We ran r2SCAN on r2SCAN+rVV10 geometries on a surface W atom (bonded to H and 10 W; level with the adsorbate-free surface's top heavy atom; one of 2 alike) beside the adsorbed product of the step N2H4 → NHNH2* + H* (N2H4 dissociates at a bond to H) on clean W(110) (θ = 0.88 nm⁻²) (remark: the product may have lower forms) and found that its net Bader charge of the tungsten atom in the ground state is 0.08 e, its Q_Bader of W (final state, incl. core-hole charge) is -0.50 e and its range of initial-state W 4f7/2 core-level shifts among like atoms (max − min) is 0.05 eV.

When interstitially incorporated W in amorphous LaAlO3 (in the +1 charge state, mean over the most stable site of each cell) is calculated with DFT-r2SCAN (remark: a learned potential made the glass), the Bader charge of W is 0.93 e and the total magnetic moment is 2 Bohr magnetons.

We ran r2SCAN on r2SCAN+rVV10 geometries on a W atom (in F4W; bonded to 4 F, and to 2 N of the surface) of reacted WF6 (split into F4W (on N) and 2 × F (on Si)) on bare β-Si3N4(10-10) (coverage 0.76 per nm²) (remark: other products may be lower) and found that its net Bader charge of the tungsten atom in the ground state is 3.10 e.

When aluminum-site tungsten in Ti2AlC in P63/mmc is calculated with DFT-r2SCAN, the Bader charge on W is -1.91 e, the atomic magnetic moment of tungsten is 0 Bohr magnetons, the trace of the relaxation volume tensor is -3.4 Å^3, the closest W-Ti contact is 2.77 Å and the closest W-Al contact is 2.83 Å.

When W migration by the vacancy mechanism in TiSi in Pnma (on Ti's site, paired with a vacancy of Ti, axes b < c < a) is calculated with DFT-r2SCAN, the Bader atomic charge of tungsten in the transition-state configuration is -0.07 e, the μ(W) at the transition state is 0 Bohr magnetons, the relaxation volume at the saddle point is 5.1 Å^3, the shortest W-Si interatomic distance at the saddle point is 2.35 Å and the shortest W-Ti interatomic distance at the saddle point is 2.63 Å.

We ran DFT-r2SCAN on interstitially incorporated W in amorphous HfAl2O5 (in the +4 charge state, mean over the most stable site of each cell) (remark: a learned potential made the glass) and found that its Bader charge of W is 2.35 e and its total magnetic moment is 0.0 Bohr magnetons.

When interstitial tungsten (W_i) diffusion in MoC in P-6m2 is calculated with DFT-r2SCAN, the Bader atomic charge of tungsten in the transition-state configuration is 1.08 e, the μ(W) at the transition state is 0 Bohr magnetons, the relaxation volume at the saddle point is 25.6 Å^3, the shortest W-C interatomic distance at the saddle point is 1.89 Å and the shortest W-Mo interatomic distance at the saddle point is 2.23 Å.

When silicon-site tungsten in NiSi2 in Fm-3m is calculated with DFT-r2SCAN, the Bader charge on W is 0.61 e, the atomic magnetic moment of tungsten is 0 Bohr magnetons, the trace of the relaxation volume tensor is 4.1 Å^3, the closest W-Ni contact is 2.47 Å and the closest W-Si contact is 2.64 Å.

We ran DFT-r2SCAN on vacancy-assisted tungsten migration in PtAl2 in Fm-3m (substituting for Al, as a complex with a vacant Al site) and found that its Bader atomic charge of tungsten in the transition-state configuration is 0.62 e, its μ(W) at the transition state is 0.91 Bohr magnetons, its relaxation volume at the saddle point is -1.9 Å^3, its shortest W-Pt interatomic distance at the saddle point is 2.50 Å and its shortest W-Al interatomic distance at the saddle point is 2.75 Å.

We ran r2SCAN on r2SCAN+rVV10 geometries on a W atom (in Cl4W; bonded to 4 Cl, and to 2 Si and 2 Ti of the surface) of reacted WCl5 (split into Cl4W (on Si and Ti) and Cl (on Ti)) on clean C54-TiSi2(001) (θ = 0.64 nm⁻²) (remark: the thin slab distorts; the surface is metastable, as it has a lower form; other products may be lower) and found that its net Bader charge of the tungsten atom in the ground state is 0.85 e, its Q_Bader of W (final state, incl. core-hole charge) is 0.34 e, its spin magnetic moment localised on the tungsten site in the ground state (GS) is 0.74 Bohr magnetons, its local spin moment of W in the presence of the core hole is 0.01 Bohr magnetons and its ΔN_Bader of the adsorbate (core-hole state minus ground state, overestimates charge transfer) is 1.36.

We ran DFT-r2SCAN on one added atom of tungsten in Mo3Si in Pm-3n (having replaced one Si by kick-out, that Si pushed off its site) and found that its Bader charge on W is -0.14 e, its atomic magnetic moment of tungsten is 0 Bohr magnetons, its trace of the relaxation volume tensor is 26.6 Å^3, its closest W-Si contact is 2.47 Å and its closest W-Mo contact is 2.70 Å.